| Crystal | Symmetry | Case | Functional | Remark | Result | expt. |
|---|---|---|---|---|---|---|
| MgScSn2 | P4/mmm | - | AM05 | - | wavenumber of the lowest-lying optical phonon at the Brillouin zone centre (negative if imaginary) 97.92 cm^-1 | - |
| CdTi₅ | P-6m2 | at 10 GPa | HSE06 | - | wavenumber of the lowest-lying optical phonon at the Brillouin zone centre (negative if imaginary) 62.99 cm^-1 | - |
| Sr2AgGa3 | Pmm2 | - | mBEEF | doubtful: it includes the strain energy of another functional's geometry | formation energy per atom -0.47 eV atom⁻¹ | - |
| CuAl₄GaO₈ | R3m | - | PBEsol | - | calculated smallest valence-to-conduction band gap at the same k-point 0.432 eV | - |
| LiInS₂ | P-3m1 | - | SCAN0 | - | calculated VBM–CBM gap 3.86 eV | LiInS2 (orthorhombic, Pna21): band gap 3.57 eV (direct) |
| WCu3 | P63/mmc | on the lattice of WIr3 | vdW-DF3-opt2 | - | density of states within about 0.2 eV of the Fermi energy 0.832 states/eV per atom | - |
| LiCo₂GaS₄ | I-42m | - | HSE06 | - | calculated smallest valence-to-conduction band gap at the same k-point 3.559 eV; max. atomic spin moment ms 2.560 μ_B | - |
| Ga₂AlNAs₂ | P3m1 | - | PET-OMAD-S (machine-learned potential) | - | c44 34.51 GPa; Voigt-Reuss-Hill Poisson ratio ν_VRH 0.318; empirical-model Hv 5.095 GPa; longitudinal wave velocity of the polycrystalline aggregate 5.099 km s⁻¹; polycrystalline transverse sound velocity 2.632 km s⁻¹; θD from elastic constants 330.1 K | - |